DFT results

At the ωB97M-V//ωB97X-D3(BJ) level, the gas-phase dissociation Hf(NH2)3(NMe2)⁺ → Hf(NH2)3 + NMe2⁺ (remark: not checked against measurements; a ground state's spin is unsure; the ion is taken intact, though it has a lower isomer) shows a dissociation energy at 0 K of 5.68 eV. According to ωB97M-V//ωB97X-D3(BJ), the gas-phase dissociation Ir(C5Me5)(C2H4)⁺ → Ir(C2H4) + C5Me5⁺ (remark: not checked against measurements) has a dissociation energy at 0 K of 4.72 eV. At the ωB97M-V//ωB97X-D3(BJ) level, the gas-phase dissociation GaMe2(OtBu)⁺ → GaMe2⁺ + OtBu (remark: not checked against measurements) shows a dissociation energy at 0 K of 1.50 eV. According to ωB97M-V//ωB97X-D3(BJ), the gas-phase dissociation Mo(CO)(CNMe)⁻ → Mo(CO)⁻ + CNMe (CNMe: methyl isocyanide) (remark: not checked against measurements; unsure, as CCSD(T) disagrees; a ground state's spin is unsure; spin-contaminated) has a dissociation energy at 0 K of 1.59 eV. At the ωB97M-V//ωB97X-D3(BJ) level, the gas-phase dissociation HfMeCl2⁺ → HfMeCl⁺ + Cl (remark: not checked against measurements) shows a dissociation energy at 0 K of 4.96 eV. According to ωB97M-V//ωB97X-D3(BJ), the gas-phase dissociation AlMe(OH)⁻ → AlMe + OH⁻ (remark: not checked against measurements) has a dissociation energy at 0 K of 3.22 eV. According to ωB97M-V//ωB97X-D3(BJ), CFBrI⁻(g) → CFBr⁻(g) + I(g) (remark: not checked against measurements) has a dissociation energy at 0 K of 2.32 eV. According to ωB97M-V//ωB97X-D3(BJ), the gas-phase dissociation IrF(CO)2⁺ → IrF(CO)⁺ + CO (remark: not checked against measurements; unsure, as CCSD(T) disagrees; includes a large, rough spin-orbit shift) has a dissociation energy at 0 K of 2.46 eV.